Computed values

We ran r2SCAN+rVV10 on a surface Ir atom (bonded to 9 Ir, and to F of the adsorbate; 1.2 Å below the adsorbate-free surface's top heavy atom; one of 2 alike) beside intact adsorbed MoF6 on Ir(111), with a quarter layer of O in fcc hollows (2×2) (coverage 0.98 per nm²) (remark: partly dissociated, with a bond stretched by over 18%; a bond of the surface opens) and found that its d_min(Ir–Ir) is 2.66 Å, its d_max(Ir–Ir) is 2.75 Å and its surface–adsorbate Ir–F bond length is 2.01 Å.